- MnFe4Si3 (space group No. 38), interstitial carbon: r2SCAN binding energy E_b of one inserted C atom -0.61 eV, effective volume of one added carbon atom -5.7 Å³, net cell magnetic moment change ΔM for one added C atom -6.2 μ_B